Simulation summary

When tetragonal Al<sub>3</sub>P<sub>2</sub>Sb [I-4m2] is calculated with HSE06@PBE, the computed smallest direct gap is 1.862 eV.

When orthorhombic Al<sub>2</sub>NP [Pmc2<sub>1</sub>] is calculated with PBE, the volume is 15.0 Å³/atom.

We ran LDA on Li4IBr3 [Pm-3m] and found that its bulk modulus is 31 GPa.

We ran PBEsol on rhombohedral ZrSiC<sub>2</sub> [R3m] and found that its formation energy is 0.02 eV/atom.

We ran PBEsol on HSE06 bands with spin–orbit coupling on rocksalt CaSe (under 6 GPa) and found that its electron mobility at 300 K (mean over directions) is 119.5 cm²/(V s) and its hole mobility at 300 K (mean over directions) is 75.08 cm²/(V s).

We ran HSE06 on trigonal TiSiC<sub>2</sub> [P3m1] and found that its computed band gap is 1.73 eV.

When tetragonal ordered Ge<sub>0.5</sub>Si<sub>0.5</sub>O<sub>2</sub> [I-4] is calculated with PBE (remark: doubtful), the hole mass (harmonic mean over directions) is 6.085 m_e.

We ran HSE06@PBE on CdZnS2 [P-4m2] (+1.2% biaxial strain in the (001) plane) and found that its computed smallest direct gap is 2.528 eV.